Simulation summary

compound	space group	method	result
BaAg2In3	C2/m	DFT (r2SCAN)	number of electrons in occupied 5p states per Ba atom 6.0; occupied Ba 5p band centre relative to EF -13.83 eV; number of electrons in occupied 4d states per Ag atom 9.8; occupied Ag 4d band centre relative to EF -5.04 eV; number of electrons in occupied 5s states per In atom 1.3; occupied In 5s band centre relative to EF -5.32 eV
Zr6MnRu5	Immm	DFT (r2SCAN)	number of electrons in occupied 4d states per Zr atom 2.9; occupied Zr 4d band centre relative to EF -2.60 eV; number of electrons in occupied 3d states per Mn atom 6.0; occupied Mn 3d band centre relative to EF -1.12 eV; number of electrons in occupied 4d states per Ru atom 7.4; occupied Ru 4d band centre relative to EF -2.61 eV
Rh3BaSi2	Imma	DFT (r2SCAN)	number of electrons in occupied 5p states per Ba atom 5.9; occupied Ba 5p band centre relative to EF -13.02 eV; number of electrons in occupied 4d states per Rh atom 8.5; occupied Rh 4d band centre relative to EF -2.57 eV; number of electrons in occupied 3p states per Si atom 2.8; occupied Si 3p band centre relative to EF -3.76 eV
Cu2PdSi	I-4m2	DFT (r2SCAN)	number of electrons in occupied 3d states per Cu atom 9.7; occupied Cu 3d band centre relative to EF -3.29 eV; number of electrons in occupied 4d states per Pd atom 9.4; occupied Pd 4d band centre relative to EF -3.97 eV; number of electrons in occupied 3p states per Si atom 3.2; occupied Si 3p band centre relative to EF -4.44 eV
L10 MnGa	P4/mmm	DFT (r2SCAN)	number of electrons in occupied 3d states per Mn atom 5.7; occupied Mn 3d band centre relative to EF -2.56 eV; number of electrons in occupied 4s states per Ga atom 1.1; occupied Ga 4s band centre relative to EF -7.23 eV; number of electrons in occupied 4p states per Ga atom 2.5; occupied Ga 4p band centre relative to EF -3.85 eV
Cu2La2O5	P42/m	r2SCAN+U	number of electrons in occupied 2p states per O atom 4.9; centre of gravity of the occupied O 2p states with respect to the top of the valence band -2.49 eV
MnMg2CaH8	P-3m1	DFT (r2SCAN)	number of electrons in occupied 3d states per Mn atom 6.3; centre of gravity of the occupied Mn 3d states with respect to the top of the valence band -1.70 eV; number of electrons in occupied 1s states per H atom 1.5; centre of gravity of the occupied H 1s states with respect to the top of the valence band -4.01 eV
VSe2	P-6m2	r2SCAN+rVV10	number of electrons in occupied 3d states per V atom 3.8; centre of gravity of the occupied V 3d states with respect to the top of the valence band -2.18 eV; number of electrons in occupied 4p states per Se atom 4.4; centre of gravity of the occupied Se 4p states with respect to the top of the valence band -3.04 eV